{"compound": "wurtzite AlN", "space_group": "P63mc", "system": "Mg on Al's site next to O on N's site, charge +1, spin 1/2, about Cs symmetry", "method": "DD-PBE0 on HSE06 geometries", "net spin magnetization summed over all Al sites [electrons]": -0.01, "net spin magnetization summed over all Mg sites [electrons]": 0.03, "net spin magnetization summed over all N sites [electrons]": 0.98, "net spin magnetization summed over all O sites [electrons]": 0.00}
{"compound": "α-Al2O3", "space_group": "R-3c", "system": "Si on Al's site next to Zr on Al's site, charge -1, spin 1/2, about C1 symmetry", "method": "PBEsol on HSE06 geometries", "remark": "this charge is never the stable one", "net spin magnetization summed over all Al sites [electrons]": 0.10, "net spin magnetization summed over all O sites [electrons]": 0.34, "net spin magnetization summed over all Si sites [electrons]": 0.02, "net spin magnetization summed over all Zr sites [electrons]": 0.54}